PrBi7Ti6O24 [P1] by the free ion's multiplets -> free f ion's effective moment at 300 K 3.6 μB
rhombohedral Ba₂PrSbO₆ [R3̄] by the free ion's multiplets -> free f ion's effective moment at 300 K 3.6 μB